Computed values

rhombohedral Ni₃AlO₆ (space group #146) by r²SCAN -> enthalpy of formation -1.6 eV atom⁻¹
rhombohedral Sc₃Te₄ (space group #160) by vdW-DF-cx -> enthalpy of formation -1.2 eV atom⁻¹
tetragonal FeCrTeO₆ (space group #102) by r²SCAN -> enthalpy of formation -1.7 eV atom⁻¹
tetragonal Zn₂SnS₄ (space group #121) by r²SCANh -> enthalpy of formation -0.8 eV atom⁻¹
In3Sb5O12 (space group I-43m) by r²SCAN -> enthalpy of formation -1.6 eV atom⁻¹
monoclinic ScGaO₃ (space group #12) by r²SCANh -> enthalpy of formation -3.0 eV atom⁻¹
CuAl5Te8 (space group P-42m) by r²SCAN+rVV10 -> enthalpy of formation -0.5 eV atom⁻¹
alpha-praseodymium metaborate by r²SCAN+rVV10 -> enthalpy of formation -3.0 eV atom⁻¹
rhombohedral Rb₂SnAs₂O₆ (space group #166) by r²SCAN+rVV10 -> enthalpy of formation -1.8 eV atom⁻¹
tetragonal CuIn₂PS₂ (space group #119) by HSE06 -> enthalpy of formation -0.5 eV atom⁻¹
rhombohedral In₃TeSe₃ (space group #148) by r²SCAN+rVV10 -> enthalpy of formation -0.5 eV atom⁻¹
monoclinic K₂Ca₂Si₂O₇ (space group #12) by r²SCAN -> enthalpy of formation -3.0 eV atom⁻¹